DFT results

- nickel rhodium phosphide (NiRhP) [P4/nmm, tetragonal], r2SCAN structure: GGA-PBEsol (ρ₀λ)_a, constant mean free path 28.1 ×10⁻¹⁶ Ω m², ρ₀λ product along c (constant mean free path approximation) 35.3 ×10⁻¹⁶ Ω m², ratio λ/⟨σ⟩ of mean free path to direction-averaged conductivity (constant λ) 30.2 ×10⁻¹⁶ Ω m²
- an antiparallel bilayer of ZrS2 on GaSe midway between AbbA BaC and AbbA CbA stacking, sites lettered from the bottom, anions in capitals, strained to a common lattice: rev-vdW-DF2 (remark: not checked against measurements) out-of-plane potential difference (top minus bottom, in vacuum) -89.4 mV
- the gas-phase abstraction ReCl5 + H → ReCl4 + HCl: ωB97X-D3(BJ) entropy change of the reaction at 298 K and 1 bar 56.5 J/(mol K), ΣZPE(products) − ΣZPE(reactants) 12.3 kJ/mol
- SiCl₃CH₂CHCH₂(ads) on CoSi₂(110) with Co/Si termination: r2SCAN+rVV10//rev-vdW-DF2 (remark: the same calculation in rev-vdW-DF2 missed its lab check on binding energies) harmonic ΔG_ads at 200 °C, 10 Pa -0.10 eV, harmonic ΔG_ads at 300 °C, 10 Pa 0.21 eV, harmonic ΔG_ads at 400 °C, 10 Pa 0.52 eV
- HfF4(100) with one added HfF4 unit, reaction Hf* + 4 F* + NH3(g) → HfF4(NH3)(g) at the added Hf atom (originally bonded to 6 F), 1.52 nm² cell: ωB97M-V//r2SCAN+rVV10 (remark: not checked against measurements) overall reaction energy, normalised to the number of atoms removed 1.05 eV
- bare TiN(100) surface, C atom (bonded to 3 H and S) of intact adsorbed MeSO3H, coverage 0.86 per nm²: RPBE ΔSCF on r2SCAN+rVV10 geometries (remark: not checked against measurements; at best metastable, as a reacted form is lower) core-level C 1s binding-energy shift (relative to C bonded to 3 H and S in gaseous MeSO3H, after adding the adsorbate-free surface's work function) -2.14 eV
- gaseous TaEtCl2, name: dichloro(ethyl)tantalum: ωB97X-D3(BJ) (remark: a ground state's spin is unsure) center–ligand internuclear distance R(Ta–C) 2.137 angstrom, center–ligand internuclear distance R(Ta–Cl) 2.292 angstrom, C-Ta-Cl bond angle (min.) 105 deg, maximum bond angle θ(C-Ta-Cl) 112 deg, angle Cl-Ta-Cl 142 deg
- capture of a free electron by vapor-phase WF₅(NH₂) with dissociation to WF₅⁻ + NH₂: ωB97M-V//ωB97X-D3(BJ) (remark: not checked against measurements) minimum energy thermochemically required for the reaction at 0 K 0.89 eV